Calculated properties

| Crystal | System | Method | Remark | Core-level Si 2p3/2 binding energy (from the vacuum level of the adsorbate-free surface, calibrated to one measured line) [eV] |
|---|---|---|---|---|
| hydroxylated m-HfO2(-111) slab with 2.3 singly coordinated and 2.3 bridge-bonded OH groups per nm² of surface | Si atom (in C8H11O2Si; bonded to 2 O and C, and to 2 O of the surface) of the adsorbed product of the step O-H* + SiPh(OMe)3 → O-SiPh(OMe)2* + MeOH, coverage 0.76 per nm² | HSE06 ΔSCF on r²SCAN+rVV10 geometries | its lab check passed, but had no case like this; the product may have lower forms | 106.80 |